DFT results

| Crystal | Symmetry | Functional | Result |
|---|---|---|---|
| olivine-type Mn2SiS4 | Pnma | r2SCAN meta-GGA | mean Bader atomic volume of manganese 11.7 Å3; mean Bader atomic volume of silicon 5.8 Å3; mean Bader atomic volume of sulfur 27.1 Å3 |
| RuPd2Pt2 | R-3m | r2SCAN meta-GGA | mean Bader atomic volume of ruthenium 13.3 Å3; mean Bader atomic volume of palladium 14.7 Å3; mean Bader atomic volume of platinum 15.6 Å3 |
| La6Ag2C | P21/c | r2SCAN meta-GGA | mean Bader atomic volume of lanthanum 30.5 Å3; mean Bader atomic volume of silver 37.0 Å3; mean Bader atomic volume of carbon 17.7 Å3 |
| C9H10AsNO4 | P-1 | r2SCAN+rVV10 | mean Bader atomic volume of carbon 10.2 Å3; mean Bader atomic volume of hydrogen 4.9 Å3; mean Bader atomic volume of arsenic 9.0 Å3; mean Bader atomic volume of oxygen 17.7 Å3; mean Bader atomic volume of nitrogen 13.5 Å3 |